Co₃Rh₂Ga₈ [Cmmm] / DFT (r2SCAN) / volume 14 Å³/atom
La₂YMgN [P4/mmm] / r2SCAN+rVV10 / width of hyperbolic range 0.00 eV / mean interband ε2 from 800 to 2500 nm 21
La₆RhZn₂ [P6̄2m] / DFT (r2SCAN) / net moment 0.0 μB/atom
Cr₃Pd₂ [C2/m] / DFT (r2SCAN) / mean Bader basin volume (Cr) 12.6 Å³ / mean Bader basin volume (Pd) 17.2 Å³